Computed values

Compound; Symmetry; System; Method; Remark; Result
α-Al2O3; -; oxygen divacancy (V_O–V_O), net spin 1 μB at charge -1 and 0 μB at charge -2; DFT-r2SCAN; such values missed their lab check; "Franck–Condon energy E_FC in final charge state -1, from the ground-state geometry of initial charge state -2 1.14 eV; S_HR in charge state -1, from the geometry of charge state -2 24; effective phonon energy ħΩ in charge state -1, along the -1/-2 configuration coordinate 36 meV; Franck–Condon energy E_FC in final charge state -2, from the ground-state geometry of initial charge state -1 1.09 eV; S_HR in charge state -2, from the geometry of charge state -1 21; effective phonon energy ħΩ in charge state -2, along the -1/-2 configuration coordinate 40 meV"
beta-Ga2O3; -; Ti-vacancy pair (Ti_Ga–V_O), on the Ga site with 6 O neighbours at a mean 2.00 Å and the O site with 3 Ga neighbours at a mean 1.87 Å, net spin 1 μB at charge +2 and 0 μB at charge +1, in a metastable form at charge +2; DD-r2SCAN; "one charge is never the lowest (negative U); the pair isn't bound at some charges; such values missed their lab check"; "Franck–Condon energy E_FC in final charge state +2, from the ground-state geometry of initial charge state +1 1.38 eV; S_HR in charge state +2, from the geometry of charge state +1 47; effective phonon energy ħΩ in charge state +2, along the +2/+1 configuration coordinate 25 meV; Franck–Condon energy E_FC in final charge state +1, from the ground-state geometry of initial charge state +2 1.50 eV; S_HR in charge state +1, from the geometry of charge state +2 43; effective phonon energy ħΩ in charge state +1, along the +2/+1 configuration coordinate 30 meV"
Si; -; C-Sb pair (C_Si–Sb_Si), net spin 1 μB at charge 0 and 0 μB at charge -1; HISS; such values missed their lab check; "Franck–Condon energy E_FC in final charge state 0, from the ground-state geometry of initial charge state -1 0.21 eV; S_HR in charge state 0, from the geometry of charge state -1 7.3; effective phonon energy ħΩ in charge state 0, along the 0/-1 configuration coordinate 29 meV; Franck–Condon energy E_FC in final charge state -1, from the ground-state geometry of initial charge state 0 0.19 eV; S_HR in charge state -1, from the geometry of charge state 0 6.3; effective phonon energy ħΩ in charge state -1, along the 0/-1 configuration coordinate 30 meV"
monoclinic HfO2; P21/c; N on O's site next to N on O's site, on the O site with 3 Hf neighbours at a mean 2.08 Å and the O site with 3 Hf neighbours at a mean 2.08 Å, net spin 1 μB at charge +1 and 0 μB at charge 0; DD-r2SCAN; "it has rearranged away from the named sites; one charge is never the lowest (negative U); such values missed their lab check"; "Franck–Condon energy E_FC in final charge state +1, from the ground-state geometry of initial charge state 0 1.60 eV; S_HR in charge state +1, from the geometry of charge state 0 63; effective phonon energy ħΩ in charge state +1, along the +1/0 configuration coordinate 22 meV; Franck–Condon energy E_FC in final charge state 0, from the ground-state geometry of initial charge state +1 1.22 eV; S_HR in charge state 0, from the geometry of charge state +1 44; effective phonon energy ħΩ in charge state 0, along the +1/0 configuration coordinate 23 meV"
anatase TiO2; I41/amd; substitutional Sn impurity at the Ti site, net spin 1 μB at charge +1 and 0 μB at charge 0; DD-r2SCAN; "from an extrapolated curve; such values missed their lab check"; "Franck–Condon energy E_FC in final charge state +1, from the ground-state geometry of initial charge state 0 1.09 eV; S_HR in charge state +1, from the geometry of charge state 0 24"
InGaZnO4; P2/m; N-Zn pair (N_O–Zn_Ga), with its cations ordered, on the O site with 2 Ga + 2 Zn neighbours at a mean 2.03 Å, net spin 1 μB at charge -1 and 0 μB at charge -2; DD-r2SCAN; "the pair isn't bound at some charges; such values missed their lab check"; "Franck–Condon energy E_FC in final charge state -1, from the ground-state geometry of initial charge state -2 1.24 eV; S_HR in charge state -1, from the geometry of charge state -2 54; effective phonon energy ħΩ in charge state -1, along the -1/-2 configuration coordinate 19 meV; Franck–Condon energy E_FC in final charge state -2, from the ground-state geometry of initial charge state -1 1.33 eV; S_HR in charge state -2, from the geometry of charge state -1 52; effective phonon energy ħΩ in charge state -2, along the -1/-2 configuration coordinate 22 meV"
InP; -; In on the P site, net spin 2 μB at charge +2 and 3 μB at charge +1; DD-r2SCAN; "the spin is unsure; such values missed their lab check"; "Franck–Condon energy E_FC in final charge state +2, from the ground-state geometry of initial charge state +1 0.22 eV; S_HR in charge state +2, from the geometry of charge state +1 21; effective phonon energy ħΩ in charge state +2, along the +2/+1 configuration coordinate 9 meV; Franck–Condon energy E_FC in final charge state +1, from the ground-state geometry of initial charge state +2 0.42 eV; S_HR in charge state +1, from the geometry of charge state +2 26; effective phonon energy ħΩ in charge state +1, along the +2/+1 configuration coordinate 16 meV"
c-In2O3; -; substitutional Re impurity at the In site, on the In site with 6 O neighbours at a mean 2.19 Å, net spin 0 μB at charge +4 and 1 μB at charge +3; DFT-r2SCAN; such values missed their lab check; "Franck–Condon energy E_FC in final charge state +4, from the ground-state geometry of initial charge state +3 0.65 eV; S_HR in charge state +4, from the geometry of charge state +3 14; effective phonon energy ħΩ in charge state +4, along the +4/+3 configuration coordinate 40 meV; Franck–Condon energy E_FC in final charge state +3, from the ground-state geometry of initial charge state +4 0.69 eV; S_HR in charge state +3, from the geometry of charge state +4 15; effective phonon energy ħΩ in charge state +3, along the +4/+3 configuration coordinate 41 meV"
ZnO; -; Sn-H pair (Sn_Zn–H_i), net spin 0 μB at charge +3 and 1 μB at charge +2, in a metastable form at charge +3; DFT-HSE06; "one charge is never the lowest (negative U); the pair isn't bound at some charges; such values missed their lab check"; Franck–Condon energy E_FC in final charge state +3, from the ground-state geometry of initial charge state +2 2.05 eV
As2Se3; C2/m; interstitial Au; r2SCAN+rVV10 with HSE06 band edges; "a lower state may be missing; unreliable, as a larger cell changes the relaxation energy greatly; this method missed its lab check on levels"; lattice relaxation energy for electron capture by the 0 charge state 0.42 eV
HfSiO4; I41/amd; Si on the Hf site, net spin 1 μB at charge -1 and 0 μB at charge -2; HISS; such values missed their lab check; "Franck–Condon energy E_FC in final charge state -1, from the ground-state geometry of initial charge state -2 1.74 eV; S_HR in charge state -1, from the geometry of charge state -2 30; effective phonon energy ħΩ in charge state -1, along the -1/-2 configuration coordinate 53 meV; Franck–Condon energy E_FC in final charge state -2, from the ground-state geometry of initial charge state -1 1.61 eV; S_HR in charge state -2, from the geometry of charge state -1 34; effective phonon energy ħΩ in charge state -2, along the -1/-2 configuration coordinate 43 meV"
GaN; -; Sn-H pair (Sn_Ga–H_i), net spin 1 μB at charge +1 and 0 μB at charge 0, in a metastable form at charge 0; DD-r2SCAN; "one charge is never the lowest (negative U); such values missed their lab check"; "Franck–Condon energy E_FC in final charge state +1, from the ground-state geometry of initial charge state 0 0.81 eV; S_HR in charge state +1, from the geometry of charge state 0 21; effective phonon energy ħΩ in charge state +1, along the +1/0 configuration coordinate 35 meV; Franck–Condon energy E_FC in final charge state 0, from the ground-state geometry of initial charge state +1 0.85 eV; S_HR in charge state 0, from the geometry of charge state +1 20; effective phonon energy ħΩ in charge state 0, along the +1/0 configuration coordinate 38 meV"
cassiterite (SnO2); -; substitutional Ru impurity at the Sn site, net spin 3 μB at charge +1 and 2 μB at charge 0; DFT-HSE06; such values missed their lab check; "Franck–Condon energy E_FC in final charge state +1, from the ground-state geometry of initial charge state 0 0.68 eV; S_HR in charge state +1, from the geometry of charge state 0 13; effective phonon energy ħΩ in charge state +1, along the +1/0 configuration coordinate 40 meV; Franck–Condon energy E_FC in final charge state 0, from the ground-state geometry of initial charge state +1 0.69 eV; S_HR in charge state 0, from the geometry of charge state +1 14; effective phonon energy ħΩ in charge state 0, along the +1/0 configuration coordinate 41 meV"
4H-SiC; P63mc; interstitial C next to interstitial O, net spin 0 μB at charge 0 and 1 μB at charge -1, in a metastable form at charge 0; DFT-HSE06; such values missed their lab check; "Franck–Condon energy E_FC in final charge state 0, from the ground-state geometry of initial charge state -1 0.47 eV; S_HR in charge state 0, from the geometry of charge state -1 6.2; effective phonon energy ħΩ in charge state 0, along the 0/-1 configuration coordinate 71 meV; Franck–Condon energy E_FC in final charge state -1, from the ground-state geometry of initial charge state 0 0.49 eV; S_HR in charge state -1, from the geometry of charge state 0 6.1; effective phonon energy ħΩ in charge state -1, along the 0/-1 configuration coordinate 76 meV"
ordered Hf0.5Zr0.5O2; Pc; substitutional Sr impurity at the Hf site, net spin 0 μB at charge 0 and 1 μB at charge -1; HISS; "a lower electronic state was found; one charge is never the lowest (negative U); such values missed their lab check"; "Franck–Condon energy E_FC in final charge state 0, from the ground-state geometry of initial charge state -1 2.98 eV; S_HR in charge state 0, from the geometry of charge state -1 78; effective phonon energy ħΩ in charge state 0, along the 0/-1 configuration coordinate 36 meV; effective phonon energy ħΩ in charge state -1, along the 0/-1 configuration coordinate 24 meV"
AlN; -; Zn-H pair (Zn_Al–H_i), net spin 1 μB at charge -1 and 0 μB at charge -2; HISS; "one charge is never the lowest (negative U); the pair isn't bound at some charges; such values missed their lab check"; "Franck–Condon energy E_FC in final charge state -1, from the ground-state geometry of initial charge state -2 1.40 eV; S_HR in charge state -1, from the geometry of charge state -2 20; effective phonon energy ħΩ in charge state -1, along the -1/-2 configuration coordinate 65 meV; Franck–Condon energy E_FC in final charge state -2, from the ground-state geometry of initial charge state -1 1.72 eV; S_HR in charge state -2, from the geometry of charge state -1 22; effective phonon energy ħΩ in charge state -2, along the -1/-2 configuration coordinate 75 meV"
quartz (SiO2); P3221; Zr-vacancy pair (Zr_Si–V_O), net spin 1 μB at charge +1 and 0 μB at charge 0; DD-r2SCAN; "one charge is never the lowest (negative U); such values missed their lab check"; "Franck–Condon energy E_FC in final charge state +1, from the ground-state geometry of initial charge state 0 1.53 eV; S_HR in charge state +1, from the geometry of charge state 0 35; effective phonon energy ħΩ in charge state +1, along the +1/0 configuration coordinate 37 meV; Franck–Condon energy E_FC in final charge state 0, from the ground-state geometry of initial charge state +1 1.66 eV; S_HR in charge state 0, from the geometry of charge state +1 32; effective phonon energy ħΩ in charge state 0, along the +1/0 configuration coordinate 46 meV"
tetragonal SrTiO3; I4/mcm; substitutional Pd impurity at the Ti site, net spin 0 μB at charge 0 and 1 μB at charge -1; DFT-r2SCAN; "depends on the cell's size; may include a distortion of the host itself; from an extrapolated curve; such values missed their lab check"; "Franck–Condon energy E_FC in final charge state -1, from the ground-state geometry of initial charge state 0 1.02 eV; S_HR in charge state -1, from the geometry of charge state 0 20"
sinoite (Si2N2O); -; O on the N site, net spin 1 μB at charge -2 and 0 μB at charge -3; HISS; "one charge is never the lowest (negative U); such values missed their lab check"; "Franck–Condon energy E_FC in final charge state -2, from the ground-state geometry of initial charge state -3 1.92 eV; Franck–Condon energy E_FC in final charge state -3, from the ground-state geometry of initial charge state -2 1.39 eV"
GaP; -; substitutional As impurity at the Ga site, net spin 0 μB at charge 0 and 1 μB at charge -1; HISS; "from an extrapolated curve; such values missed their lab check"; "Franck–Condon energy E_FC in final charge state -1, from the ground-state geometry of initial charge state 0 0.47 eV; S_HR in charge state -1, from the geometry of charge state 0 40"
MgO; -; substitutional Tc impurity at the Mg site, net spin 3 μB at charge +2 and 2 μB at charge +1; HISS; such values missed their lab check; "Franck–Condon energy E_FC in final charge state +2, from the ground-state geometry of initial charge state +1 1.25 eV; S_HR in charge state +2, from the geometry of charge state +1 15; effective phonon energy ħΩ in charge state +2, along the +2/+1 configuration coordinate 80 meV; Franck–Condon energy E_FC in final charge state +1, from the ground-state geometry of initial charge state +2 1.27 eV; S_HR in charge state +1, from the geometry of charge state +2 15; effective phonon energy ħΩ in charge state +1, along the +2/+1 configuration coordinate 79 meV"
zinc blende Ge0.5Si0.5; F-43m; substitutional La impurity at the Si site; r2SCAN with HSE06 band edges; "not converged with the cell's size; a charge may not be stable; unreliable, as a larger cell changes the relaxation energy greatly; this method missed its lab check on levels"; Franck–Condon relaxation energy on hole trapping by the -1 charge state 0.25 eV
β-Si3N4; -; Ge-P pair (Ge_Si–P_Si), net spin 0 μB at charge +1 and 1 μB at charge 0; HISS; "one charge is never the lowest (negative U); such values missed their lab check"; "Franck–Condon energy E_FC in final charge state +1, from the ground-state geometry of initial charge state 0 1.71 eV; S_HR in charge state +1, from the geometry of charge state 0 33; effective phonon energy ħΩ in charge state +1, along the +1/0 configuration coordinate 47 meV; Franck–Condon energy E_FC in final charge state 0, from the ground-state geometry of initial charge state +1 1.19 eV; S_HR in charge state 0, from the geometry of charge state +1 24; effective phonon energy ħΩ in charge state 0, along the +1/0 configuration coordinate 44 meV"
cubic Y2O3; Ia-3; Sb on Y's site, on the Y site with 6 O neighbours at a mean 2.28 Å, net spin 0 μB at charge 0 and 1 μB at charge -1, in a metastable form at charge -1; HISS; "one charge is never the lowest (negative U); from an extrapolated curve; such values missed their lab check"; "Franck–Condon energy E_FC in final charge state -1, from the ground-state geometry of initial charge state 0 2.09 eV; S_HR in charge state -1, from the geometry of charge state 0 88"
CaF2; Fm-3m; interstitial F, net spin 1 μB at charge 0 and 0 μB at charge -1; DFT-r2SCAN; "from an extrapolated curve; such values missed their lab check"; "Franck–Condon energy E_FC in final charge state 0, from the ground-state geometry of initial charge state -1 1.63 eV; S_HR in charge state 0, from the geometry of charge state -1 41"
cubic Sc2O3; Ia-3; vacancy of Sc, on the Sc site with 6 O neighbours at a mean 2.12 Å, net spin 1 μB at charge -2 and 0 μB at charge -3; DD-r2SCAN; "one charge is never the lowest (negative U); such values missed their lab check"; "Franck–Condon energy E_FC in final charge state -2, from the ground-state geometry of initial charge state -3 1.27 eV; S_HR in charge state -2, from the geometry of charge state -3 24; effective phonon energy ħΩ in charge state -2, along the -2/-3 configuration coordinate 47 meV; Franck–Condon energy E_FC in final charge state -3, from the ground-state geometry of initial charge state -2 1.43 eV; S_HR in charge state -3, from the geometry of charge state -2 25; effective phonon energy ħΩ in charge state -3, along the -2/-3 configuration coordinate 53 meV"
diamond-cubic Ge; Fd-3m; Pd on Ge's site, net spin 0 μB at charge 0 and 1 μB at charge -1; HISS; "the spin is unsure; such values missed their lab check"; "Franck–Condon energy E_FC in final charge state 0, from the ground-state geometry of initial charge state -1 0.17 eV; S_HR in charge state 0, from the geometry of charge state -1 17; effective phonon energy ħΩ in charge state 0, along the 0/-1 configuration coordinate 10 meV; Franck–Condon energy E_FC in final charge state -1, from the ground-state geometry of initial charge state 0 0.14 eV; S_HR in charge state -1, from the geometry of charge state 0 18; effective phonon energy ħΩ in charge state -1, along the 0/-1 configuration coordinate 8 meV"
A-type La2O3; -; substitutional N impurity at the O site, net spin 1 μB at charge +4 and 2 μB at charge +3, in a metastable form at charge +4; HISS; "may be a broken-symmetry spin state; one charge is never the lowest (negative U); such values missed their lab check"; "Franck–Condon energy E_FC in final charge state +4, from the ground-state geometry of initial charge state +3 1.10 eV; S_HR in charge state +4, from the geometry of charge state +3 40; effective phonon energy ħΩ in charge state +4, along the +4/+3 configuration coordinate 22 meV; Franck–Condon energy E_FC in final charge state +3, from the ground-state geometry of initial charge state +4 1.16 eV; S_HR in charge state +3, from the geometry of charge state +4 41; effective phonon energy ħΩ in charge state +3, along the +4/+3 configuration coordinate 23 meV"
monoclinic ZrO2; P21/c; Pt on Zr's site, net spin 1 μB at charge -3 and 0 μB at charge -4, in a metastable form at charge -4; HISS; "one charge is never the lowest (negative U); it has rearranged away from the named sites; a lower electronic state was found; such values missed their lab check"; "Franck–Condon energy E_FC in final charge state -3, from the ground-state geometry of initial charge state -4 1.57 eV; S_HR in charge state -3, from the geometry of charge state -4 73; effective phonon energy ħΩ in charge state -3, along the -3/-4 configuration coordinate 19 meV; Franck–Condon energy E_FC in final charge state -4, from the ground-state geometry of initial charge state -3 1.71 eV; S_HR in charge state -4, from the geometry of charge state -3 70; effective phonon energy ħΩ in charge state -4, along the -3/-4 configuration coordinate 22 meV"
C; Fd-3m; Sn on C's site next to interstitial H, net spin 0 μB at charge +1 and 1 μB at charge 0; DFT-r2SCAN; "the pair isn't bound at some charges; such values missed their lab check"; "Franck–Condon energy E_FC in final charge state +1, from the ground-state geometry of initial charge state 0 1.57 eV; Franck–Condon energy E_FC in final charge state 0, from the ground-state geometry of initial charge state +1 0.72 eV"